[GGA-PBE] (001)-oriented monoclinic In2Ni3Sb2 surface [C2/m], 15.4 Å slab: work function Φ = 4.39 eV
[GGA-PBE] HfSi, (001) film, about 8 Å thick, with Pt for the outermost Hf: average distance from each atom to its closest neighbor = 2.517 Å, separation of the outermost nuclei along the surface normal = 6.876 Å, nearest-neighbour separation between a substitutional atom and the host film = 2.371 Å
[vdW-DF-cx] Li3Al2GaO6 [C2/m]: formation enthalpy = -2.65 eV atom⁻¹
[PBE+D3] monoclinic ordered Sn0.75Si0.25O2 [P2] (remark: doubtful: it includes the strain energy of another functional's geometry): SnO2–SiO2 mixing energy (Pbcn endmembers as reference) = 62.02 meV per atom
[r2SCAN+D3(BJ)] monoclinic InY3O6 [Pc] (remark: doubtful): harmonic mean of the directional hole effective masses = 2.449 m₀
[rev-vdW-DF2] monoclinic ordered Si0.5Ge0.375Sn0.125 [Cm]: electronic DOS in a window of about ±0.4 eV centered on the Fermi energy = 0.106 states/eV per atom
[GGA-PBE] monoclinic ordered NiSi0.75Ge0.25 [Pm]: electronic DOS in a window of about ±0.4 eV centered on the Fermi energy = 0.299 states/eV per atom, NiGe–NiSi mixing energy (Pnma endmembers as reference) = 8.746 meV per atom
[DFT-LDA] Mo2CSi [Pmn21], (100) surface, 8.9 Å film: work function Φ = 4.80 eV
[MACE-MPA-0 (machine-learned potential)] (11-20)-oriented trigonal Al2YInN4 surface [P3m1], 5.1 Å slab: surface energy per unit area = 1.10 J/m^2
[r²SCAN] GeTe, thin film exposing the (11-20) face, thickness ≈ 13 Å: ionization energy = 4.93 eV
[GGA-PBEsol] monoclinic BaNCSCl [P2_1/m]: average distance between Cl and its 4 nearest neighbours = 3.147 Å
[GGA-PBE] tetragonal Nb2Ti2CN3 [I4/mmm]: electronic DOS in a window of about ±0.4 eV centered on the Fermi energy = 0.423 states/eV per atom
[GGA-PBE] (111)-oriented L12 Zn3Ti surface [Pm-3m], 8.9 Å slab: electronic DOS in a window of about ±0.2 eV centered on the Fermi energy = 0.843 states/eV per atom
[GGA-PBE] vacancy-ordered double perovskite Rb2TeCl6 [Fm-3m], (111) surface, 12.2 Å film: calculated min. direct gap = 2.818 eV
[RPBE] (110)-oriented zinc-blende InAs surface [F-43m], 6.6 Å slab: ionization energy = 4.82 eV [experimental value: ionisation energy = 5.31 eV (single crystal, (110) face, 2.5e+15 carriers per cm³, 300 K, photoelectric emission)]
[revPBE+D3] In3AlGa2Se3Te3, sheet (remark: doubtful: it includes the strain energy of another functional's geometry): mixing energy relative to isostructural InGaSeTe and InAlSeTe sheets = -3.654 meV per atom
[GGA-PBE] Ag2LiGe, thin film exposing the (110) face, ~9 Å thick, outermost Ag replaced by In: average distance from each atom to its closest neighbor = 2.850 Å, separation of the outermost nuclei along the surface normal = 8.582 Å, nearest-neighbour separation between a substitutional atom and the host film = 2.875 Å
[optB88-vdW] hexagonal NbSe2 [P6_3/mmc], ultrathin sheet, 4 layers thick: electronic DOS in a window of about ±0.2 eV centered on the Fermi energy = 0.882 states/eV per atom
[DFT-LDA] (0001)-oriented hexagonal GaRu3 surface [P6_3/mmc], 6.5 Å slab (remark: doubtful: it includes the strain energy of another functional's geometry): surface energy per unit area = 2.08 J/m^2
[PBE+D3(BJ)] rhombohedral TaS2 [R-3m], substitutional iodine on the sulfur site (I_{S}) (site 2 of 2), substitution level 1/16: a = 3.372 Å, c lattice constant = 35.85 Å, average distance from the dopant site to its 3 nearest neighbors = 2.858 Å, relative variation of the volume per atom = 4.526 %
[LDA (VWN)] cubic Bi3LaSe4 [Pm-3m]: electronic DOS in a window of about ±0.4 eV centered on the Fermi energy = 0.672 states/eV per atom
[DFT-LDA] ReO3-type MoO3 [Pm-3m]: electronic DOS in a window of about ±0.4 eV centered on the Fermi energy = 0.209 states/eV per atom
[GGA-PBEsol] rhombohedral Ta2AgLiO6 [R3], neutral missing tantalum atom (V_{Ta}) (site 1 of 2), cell size N_atoms = 40: average outward relaxation of the first-neighbor shell around the defect = 0.156 Å, maximum host-atom displacement = 0.923 Å
[PBE+D3(BJ)] Bi2Sb2STeSe4 [Pm]: average distance between Te and its 3 nearest neighbours = 2.985 Å, average distance between Se and its 3 nearest neighbours = 2.928 Å
[r2SCAN+rVV10] TiSnSe4 [P-3m1], Sb substituting for Se (next to 3 Ti), 1 in 16: electronic DOS in a window of about ±0.4 eV centered on the Fermi energy = 0.285 states/eV per atom
[WC] SiC [Cmc21], In substituting for Si (site 2 of 2), under +2% of biaxial strain in the (11-20) plane, 25% In (remark: doubtful): calculated largest spacing between adjacent energy levels near the Fermi level = 0.536 eV [experimental value: undoped SiC (6H, P63mc): band gap = 2.86 eV (300 K)]
[rev-vdW-DF2] trigonal PtS2 [P-3m1], ultrathin sheet, 1 layer thick: cleavage energy E_cl = 0.41 J/m^2
[DFT-LDA] hexagonal CoTe [P6_3/mmc] (remark: doubtful: the average over energy may be far from the value at the Fermi level itself, and can even change the other way): electronic DOS in a window of about ±0.4 eV centered on the Fermi energy = 0.860 states/eV per atom
[PBE0@PBE] Ga2AlSe2S, ultrathin sheet: electron affinity = 3.18 eV
[GGA-PBE] Cu2O [Pn-3m], (111) surface, 4.9 Å film: calculated min. direct gap = 0.818 eV [experimental value: bulk Cu2O (Pn-3m): band gap = 2.1 eV (direct)]
[HSE06@PBE] trigonal Mg3ICl5 [P31m], ultrathin sheet, 1 layer thick: calculated min. direct gap = 6.149 eV
[GGA-PBEsol] monoclinic W3Ge2Si4 [C2/m]: electronic DOS in a window of about ±0.4 eV centered on the Fermi energy = 0.188 states/eV per atom